{"compound": "O dangling bond (back-bonded to two Al atoms) with added H near the amorphous Al2O3/monolayer MoS2 interface", "system": "at a depth of 1.2 Å in amorphous Al2O3 from interface 1", "method": "HSE06+D3(BJ)", "remark": "one site in one model", "net spin magnetic moment in charge state 0 [μ_B]": 0.00}
{"compound": "interstitial Mg impurity in a-Si:H with hydrogen concentration of 10 at.%", "system": "charge state 0, averaged over cells", "method": "r²SCAN", "remark": "a learned potential made the glass; a saddle is unconfirmed; charge or spin leaves the guest in some cells", "total spin moment at the transition state (TS) of the hop [μ_B]": 0, "minimum Mg–neighbour separation at the saddle point of the migration path [Å]": 2.43, "glass strain energy at the top of the migration barrier [eV]": 1.64}
{"compound": "As on In's site near the interface of Al2O3 on In-terminated InAs(001)", "system": "6.8 Å into the InAs from interface 1, the upper cation-terminated (001) face of InAs against Al2O3, at a site bonded to 4 As", "method": "HSE", "remark": "one site in one model", "net spin magnetic moment in charge state +2 [μ_B]": 0.00, "As–As bond length, the shortest bond of the As atom, in charge state +2 [Å]": 2.475, "IAO-based partial atomic charge on As at total charge +2 [e]": 0.33}
{"compound": "interstitial-type O defect near the boundary of non-crystalline HfO2 on non-crystalline InGaZnO4", "system": "0.5 Å into the amorphous HfO2 from interface 1, bonded to 1 Hf + 1 O + 1 Zn at charge 0, bonded to 1 Hf + 1 In + 1 Zn at charge -2", "method": "HSE", "remark": "one site in one model; its depth differs with its charge", "net spin magnetic moment in charge state -1 [μ_B]": 1, "d_min of the O atom (bond to Zn, q = -1) [Å]": 2.064, "IAO-based partial atomic charge on O at total charge -1 [e]": -0.64, "max. Hirshfeld spin per atom (O, q = -1) [μ_B]": 0.77}
{"compound": "O dangling bond (backed by one Si) with added H near the interface of SiO2 on the polar faces of 4H-SiC", "system": "3.3 Å from interface 1 on the amorphous SiO2 side, Si-face (0001) 4H-SiC/SiO2 interface", "method": "HSE", "remark": "one site in one model", "net spin magnetic moment in charge state 0 [μ_B]": 0.00}
{"compound": "P_S point defect in a free-standing Cairo-pentagonal PdS2 monolayer", "method": "HSE", "remark": "such sites, shapes and spins missed their lab check", "spin magnetic moment per supercell, charge state -1 [μ_B]": 0.0, "nearest-neighbor P–S distance in charge state -1 [Å]": 2.15, "Bader charge of P for the defect in charge state -1 [e]": 0.31}
{"compound": "O vacancy near the o-Hf0.5Zr0.5O2(100)/a-SiO2 interface", "system": "2-coordinated site (all Si) in amorphous SiO2, 5.7 Å away from interface 1", "method": "HSE", "remark": "one site in one model", "net spin magnetic moment in charge state +2 [μ_B]": 0.00, "minimum silicon–silicon separation across the vacancy in the +2 charge state [Å]": 3.47}
{"compound": "Bi_Cl in free-standing monolayer BiOCl", "method": "HSE", "remark": "such sites, shapes and spins missed their lab check", "spin magnetic moment per supercell, charge state +2 [μ_B]": 0.0, "spin magnetic moment per supercell, charge state 0 [μ_B]": 2, "spin magnetic moment per supercell, charge state -1 [μ_B]": 1, "spin magnetic moment per supercell, charge state -2 [μ_B]": 0.0}
{"compound": "defect complex of Sn_Ga and H near the interface of amorphous Al2O3 on amorphous InGaZnO4", "system": "at a depth of 0.6 Å in amorphous InGaZnO4 from interface 1", "method": "HSE", "remark": "one site in one model", "net spin magnetic moment in charge state 0 [μ_B]": 0.00}
{"compound": "Si dangling bond (backed by one Ge, one O and one Si) with added O near the interface of HfO2/SiO2 on Si0.75Ge0.25(001) strained to Si", "system": "0.6 Å deep in Si0.75Ge0.25, from interface 1 at its top (001) face bordering SiO2", "method": "HSE", "remark": "one site in one model; the passivant also bonds to other atoms", "net spin magnetic moment in charge state -1 [μ_B]": 0.00, "d_min of the O atom (bond to Si, q = -1) [Å]": 1.595, "IAO-based partial atomic charge on O at total charge -1 [e]": -0.90}
{"compound": "N vacancy near the Si3N4/polar-GaN interfaces", "system": "amorphous Si3N4 on GaN(0001) (Ga face), interface no. 1, 1.2 Å from the interface into the Si3N4, nearest neighbours 1 Ga + 2 Si", "method": "HSE", "remark": "one site in one model", "net spin magnetic moment in charge state 0 [μ_B]": 1, "shortest interatomic distance across the vacant site, Si-Ga, for charge state q = 0 [Å]": 2.56, "max. Hirshfeld spin per atom (Si, q = 0) [μ_B]": 0.31}
{"compound": "an O vacancy near the interface of amorphous HfO2 on amorphous InGaZn4O7", "system": "2.0 Å into the amorphous InGaZn4O7 from interface 2, at a site bonded to 1 Ga + 1 In + 2 Zn", "method": "HSE", "remark": "one site in one model", "net spin magnetic moment in charge state 0 [μ_B]": 0.00, "shortest interatomic distance across the vacant site, Ga-Zn, for charge state q = 0 [Å]": 2.40}